First-principles data

r²SCAN gives an H atom (neighbours Ga at 1.53 Å (which has 3 O); nearest O at 2.36 and 2.53 Å) at an O vacancy holding one H (charge -1; as H on metal; the missing O was bonded to 2 In and 1 Ga; nearest metals In at 1.6 Å, In at 2.0 Å, In at 2.9 Å, In at 3.5 Å and Ga at 3.5 Å) in reduced-density amorphous InGaZnO4 (ρ = 5.24 g cm⁻³) (remark: such values missed their lab check, which had only other elements; a learned potential made the glass; metals trap two of the electrons, and in HSE06 such forms are almost never as stable as charge +1) a quadrupole coupling C_Q of ²H of 0.086 MHz and a field-gradient asymmetry η of 0.09.